First-principles data

ordered LaBr2.5Cl0.5 (Pm) by DFT-PBEsol (remark: doubtful) => electron effective mass m* 4.94 m_0
MgTe (F-43m) by RPBE => electron effective mass m* 0.18 m_0
rhombohedral Bi2Se3, 2D sheet, 2 monolayers by DFT-PBE => electron effective mass m* 0.11 m_0
Cu2InAlO4 (C2/m) by DFT-PBE => electron effective mass m* 0.53 m_0
GaScAl2B2N6 (Cm) by DFT-PBE => electron effective mass m* 1.71 m_0
HfSn2S6 (C2/m), 2D sheet, 1L by PBE+D3(BJ) => electron effective mass m* 0.60 m_0
Se (P3121) by rev-vdW-DF2 => electron effective mass m* 0.10 m_0
ordered Sn0.5Si0.5O2 (I41md) by DFT-PBEsol => electron effective mass m* 0.28 m_0
TlMgCl3 (P63/mmc) by DFT-PBEsol => electron effective mass m* 0.41 m_0
ordered Zr0.5Ti0.5S3, 2D sheet by DFT-r2SCAN => electron effective mass m* 0.68 m_0
CdI2-type HfSe2, 2D sheet, 2 monolayers by PBE+D3(BJ) => electron effective mass m* 0.32 m_0
β-ZrNCl by DFT (LDA) => electron effective mass m* 0.87 m_0
CuAgTi3TeP6O24 (R3) by SCAN (remark: doubtful) => electron effective mass m* 5.25 m_0
Hf3S4Se2 (Cm) by PBE+D3(BJ) (remark: doubtful) => electron effective mass m* 0.52 m_0
monoclinic GaTe, 2D sheet, 2 monolayers by PBE+D3(BJ) => electron effective mass m* 0.25 m_0
LiCaHSiO4 (P21) by DFT-PBEsol => electron effective mass m* 0.49 m_0
KNaH2Se2 (Pm) by DFT-PBE => electron effective mass m* 0.32 m_0
BiSbS3 (Cm), 2D sheet, 2 monolayers by DFT-r2SCAN => electron effective mass m* 0.32 m_0
Ca3ZnF8 (Pm-3m) by rSCAN => electron effective mass m* 0.57 m_0
GaAl5Sb2As4 (Pmm2) by DFT-r2SCAN => electron effective mass m* 0.35 m_0
InGaSSe (R3m), 2D sheet, 3 monolayers by r2SCAN+D3(BJ) => electron effective mass m* 0.18 m_0
ordered InTe0.5Se0.5 (P63mc), 2D sheet, 1L by rev-vdW-DF2 => electron effective mass m* 0.17 m_0
BaSrZr2O6 (R3m) by PBE+U => electron effective mass m* 0.56 m_0
In2Ga2P3As (Amm2) by GLLB-SC => electron effective mass m* 0.09 m_0
beta-GaS (P63/mmc), 2D sheet, 1L by r2SCAN+D3(BJ) => electron effective mass m* 0.52 m_0
IrSbS (Pmn21) by PW91 (remark: doubtful) => electron effective mass m* 0.50 m_0
K6Cl5Br (P2/m) by PBE+D3 => electron effective mass m* 0.44 m_0
orthorhombic GeS (Pnma) by DFT (LDA) => electron effective mass m* 0.19 m_0
Sn4Ge8SeS3Te8 (P3m1) by RPBE => electron effective mass m* 0.31 m_0
Mo3S4SeTe (Cm) by r2SCAN+rVV10 => electron effective mass m* 0.63 m_0
ordered Hf0.5Zr0.5S2 (P21/m), 2D sheet, 2 monolayers by vdW-DF (remark: doubtful) => electron effective mass m* 0.50 m_0
3R-MoSe2, 2D sheet, 4 monolayers by r2SCAN+rVV10 (remark: doubtful) => electron effective mass m* 0.52 m_0